[MS-B86bl] ZnCuAg4 in C2/m, no. 12 (remark: doubtful: it includes the strain energy of another functional's geometry): ΔHf = 0.01 eV/atom
[r²SCAN] Ni3Sn-type Sc3In: ΔHf = -0.36 eV/atom
[r2SCAN+D4] BeCuGaSe3 in Cm, no. 8 (remark: doubtful: it includes the strain energy of another functional's geometry): ΔHf = -0.67 eV/atom
[r2SCAN+SOC] Pb4CaTe5 in I4/mmm, no. 139: ΔHf = -0.71 eV/atom
[HSE] Cu2HgCl2Br2 in C2, no. 5: ΔHf = -0.63 eV/atom
[WC] TaV3Zn2C2 in P3m1 (remark: doubtful: it includes the strain energy of another functional's geometry): ΔHf = -0.41 eV/atom
[DFT-LDA] In4NAs2Bi in I-4, no. 82: ΔHf = -0.03 eV/atom
[r²SCAN] Cu4Si in I-42m: ΔHf = 0.08 eV/atom
[PET-OMat-S+D3(BJ) (machine-learned potential)] RhBiS in P2_13, no. 198: ΔHf = -0.50 eV/atom
[MACE-MPA-0 (machine-learned potential)] Mg6RhIn2 in P-62m, no. 189: ΔHf = -0.24 eV/atom
[GGA-PBEsol] Na3SbS4 in I-43m, no. 217: ΔHf = -0.78 eV/atom
[DFT-LDA] NaPbSeCl in R3m: ΔHf = -1.15 eV/atom
[HSE] Ge3Si11 in R3m, no. 160: ΔHf = 0.01 eV/atom
[rev-vdW-DF2] Li3BiSe4 in Cmmm, no. 65 (remark: doubtful: it includes the strain energy of another functional's geometry): ΔHf = -0.70 eV/atom
[DFT-LDA] SrMg2Y in Fm-3m, no. 225: ΔHf = -0.01 eV/atom
[r2SCAN+rVV10+SOC] CuHg2GaS4 in I-4, no. 82: ΔHf = -0.53 eV/atom